First-principles data

With LDA + Kubo-Greenwood on PBEsol geometries, we obtain for randomly distributed substitutional Ir on Al sites in IrAl [Pm-3m] (c = 6.1/100 per lattice site, or 12% relative to Al sites only, static ions, directional average) (remark: not checked against measurements; spin-orbit coupling, which is left out, would probably raise it; a cell changed shape, which a film might not allow) a ρ0 of 195 μΩ cm and a specific residual resistivity of the defects ρ0/c of 32 μΩ cm per % of sites.
With LDA + Kubo-Greenwood on PBEsol geometries, we obtain for disorder due to antisite defects in Mo3Al [Pm-3n] (LRO parameter 0.50, ordered = 1, random = 0, no phonons, orientation-averaged) (remark: not checked against measurements) a ρ0 of 105 μΩ cm.
With PBEsol + Kubo-Greenwood, we obtain for TiAl in amorphous form (melt-and-quench structure, atoms held fixed) (remark: the same calculation in r2SCAN missed its lab check on glasses; a learned potential made the glass) a zero-temperature resistivity of 185 μΩ cm.
With LDA + Kubo-Greenwood on PBEsol geometries, we obtain for randomly distributed substitutional O on C sites in TiC [Fm-3m] (c = 12.0/100 per lattice site, or 24% relative to C sites only, static ions, directional average) (remark: not checked against measurements; may be somewhat high, as the method gives the perfect crystal a resistivity too) a ρ0 of 57.6 μΩ cm and a specific residual resistivity of the defects ρ0/c of 4.8 μΩ cm per % of sites.
With r²SCAN + Kubo-Greenwood on PBEsol geometries, we obtain for randomly placed Al vacancies in Al3Nb [I4/mmm] (D022 structure, 6.2 per 100 lattice sites, or 8% of the Al sites, atoms at rest, averaged over directions) (remark: not checked against measurements; unreliable and perhaps mostly an artifact, as the method gives even the perfect crystal a sizable resistivity; the host has few or slow carriers, so it may be off severalfold) a ρ0 of 161 μΩ cm and a specific residual resistivity of the defects ρ0/c of 26 μΩ cm per % of sites.
Calculations on randomly placed interstitial O atoms in Ir [Fm-3m] (2.9 per 100 lattice sites, atoms at rest, averaged over directions) with LDA + Kubo-Greenwood on PBEsol geometries (remark: not checked against measurements) yield a ρ0 of 14.2 μΩ cm and a specific residual resistivity of the defects ρ0/c of 4.9 μΩ cm per % of sites.
Calculations on disorder due to antisite defects in RhAl [Pm-3m] (LRO parameter 0.51, ordered = 1, random = 0, no phonons, orientation-averaged) with PBEsol + Kubo-Greenwood (remark: not checked against measurements; the lattice partly rebuilt itself on relaxing; a cell changed shape, which a film might not allow; not fully relaxed) yield a ρ0 of 165 μΩ cm.
Calculations on FeSi2 in amorphous form (melt-quenched, begun with parallel moments, atoms at rest, two spin channels in parallel) with PBEsol + Kubo-Greenwood (remark: this method missed its lab check on glasses; spin mixing could raise it; the true value may be far higher, owing to localization; it may even be an insulator; such Si-rich glasses come out far too low; functionals differ widely on it; a learned potential made the glass) yield a zero-temperature resistivity of 780 μΩ cm.
With PBEsol + Kubo-Greenwood, we obtain for randomly distributed Al vacancies in Ni2Al3 [P-3m1] (c = 12.0/100 per lattice site, or 20% relative to Al sites only, static ions, directional average) (remark: not checked against measurements; the lattice partly rebuilt itself on relaxing; a cell changed shape, which a film might not allow) a ρ0 of 65.0 μΩ cm and a specific residual resistivity of the defects ρ0/c of 5.4 μΩ cm per % of sites.
With PBEsol + Kubo-Greenwood, we obtain for randomly distributed substitutional P on Ru sites in Ru [P63/mmc] (concentration of 12.0 per 100 host sites, no thermal vibrations, isotropic average) (remark: not checked against measurements) a ρ0 of 81.8 μΩ cm and a specific residual resistivity of the defects ρ0/c of 6.8 μΩ cm per % of sites.
Calculations on randomly distributed O interstitials in IrSi [Pnma] (concentration of 3.0 per 100 host sites, no thermal vibrations, isotropic average) with PBEsol + Kubo-Greenwood (remark: not checked against measurements; part may come from the host's own distortion) yield a ρ0 of 202 μΩ cm and a specific residual resistivity of the defects ρ0/c of 67 μΩ cm per % of sites.
Calculations on randomly distributed substitutional B on Si sites in TiSi2 [Fddd] (c = 11.9/100 per lattice site, or 18% relative to Si sites only, static ions, directional average) with r²SCAN + Kubo-Greenwood on PBEsol geometries (remark: not checked against measurements) yield a ρ0 of 80.7 μΩ cm and a specific residual resistivity of the defects ρ0/c of 6.8 μΩ cm per % of sites.
With PBEsol + Kubo-Greenwood, we obtain for Al3Ni in amorphous form (melt-and-quench structure, atoms held fixed) (remark: the same calculation in r2SCAN missed its lab check on glasses; not fully relaxed; a learned potential made the glass) a zero-temperature resistivity of 74.9 μΩ cm.
Calculations on randomly placed W atoms on Al sites in Al5W [P6322] (6.2 per 100 lattice sites, or 8% of the Al sites, atoms at rest, averaged over directions) with r²SCAN + Kubo-Greenwood on PBEsol geometries (remark: not checked against measurements) yield a ρ0 of 241 μΩ cm and a specific residual resistivity of the defects ρ0/c of 39 μΩ cm per % of sites.
Calculations on randomly distributed O interstitials in RuAl [Pm-3m] (concentration of 6.1 per 100 host sites, no thermal vibrations, isotropic average) with r²SCAN + Kubo-Greenwood on PBEsol geometries (remark: not checked against measurements) yield a ρ0 of 44.6 μΩ cm and a specific residual resistivity of the defects ρ0/c of 7.3 μΩ cm per % of sites.
With PBEsol + Kubo-Greenwood, we obtain for randomly distributed substitutional Al on Ta sites in TaN [Fm-3m] (c = 12.0/100 per lattice site, or 24% relative to Ta sites only, static ions, directional average) (remark: not checked against measurements; the perfect host distorts too; part may come from the host's own distortion) a ρ0 of 126 μΩ cm and a specific residual resistivity of the defects ρ0/c of 10 μΩ cm per % of sites.
Calculations on amorphous Ti80Si20 (melt-quenched, atoms at rest) with r²SCAN + Kubo-Greenwood on PBEsol geometries (remark: this method missed its lab check on glasses; a learned potential made the glass) yield a zero-temperature resistivity of 188 μΩ cm.
With r²SCAN + Kubo-Greenwood on PBEsol geometries, we obtain for randomly distributed substitutional Si on Mo sites in Mo3Si [Pm-3n] (c = 3.1/100 per lattice site, or 4% relative to Mo sites only, static ions, directional average) (remark: not checked against measurements) a ρ0 of 43.5 μΩ cm and a specific residual resistivity of the defects ρ0/c of 14 μΩ cm per % of sites.
With r²SCAN + Kubo-Greenwood on PBEsol geometries, we obtain for antisite disorder in Pt2Si [I4/mmm] (long-range order parameter 0.75, where 1 is ordered and 0 random, atoms at rest, averaged over directions) (remark: not checked against measurements; spin-orbit coupling, which is left out, would probably raise it; even the perfect host changes shape in PBEsol, so it may not keep this structure; the lattice partly rebuilt itself on relaxing; a cell changed shape, which a film might not allow) a ρ0 of 110 μΩ cm.
Calculations on Co20Si80 in amorphous form (melt-and-quench structure, atoms held fixed) with LDA + Kubo-Greenwood on PBEsol geometries (remark: the same calculation in r2SCAN missed its lab check on glasses; such Si-rich glasses come out far too low; not fully relaxed; a learned potential made the glass) yield a zero-temperature resistivity of 196 μΩ cm.
Calculations on randomly distributed substitutional Al on W sites in W [Im-3m] (concentration of 6.0 per 100 host sites, no thermal vibrations, isotropic average) with r²SCAN + Kubo-Greenwood on PBEsol geometries (remark: not checked against measurements; spin-orbit coupling, which is left out, would probably raise it) yield a ρ0 of 60.7 μΩ cm and a specific residual resistivity of the defects ρ0/c of 10 μΩ cm per % of sites.
Calculations on Ta36Si24N40 in amorphous form (melt-and-quench structure, atoms held fixed) with LDA + Kubo-Greenwood on PBEsol geometries (remark: the same calculation in r2SCAN missed its lab check on glasses; the true value may be far higher, owing to localization; such Si-rich glasses come out far too low; a learned potential made the glass) yield a zero-temperature resistivity of 310 μΩ cm.
Calculations on Ti5Si3 in amorphous form (melt-and-quench structure, atoms held fixed) with r²SCAN + Kubo-Greenwood on PBEsol geometries (remark: this method missed its lab check on glasses; a learned potential made the glass) yield a zero-temperature resistivity of 208 μΩ cm.
With LDA + Kubo-Greenwood on PBEsol geometries, we obtain for randomly distributed O interstitials in Co [P63/mmc] (concentration of 6.2 per 100 lattice sites, magnetic moments initialized parallel, no lattice vibrations, isotropic average, spin-up and spin-down channels conducting in parallel) (remark: not checked against measurements; spin mixing could raise it) a ρ0 of 67.2 μΩ cm and a specific residual resistivity of the defects ρ0/c of 11 μΩ cm per % of sites.